DFT results

rev-vdW-DF2 predicts that PSeCl (space group No. 11) has an average distance from the P site to its 6 nearest neighbors of 2.603 angstrom.
r²SCAN predicts that Ca2LaPO6 (space group No. 14) has an average distance from the P site to its 6 nearest neighbors of 1.736 angstrom.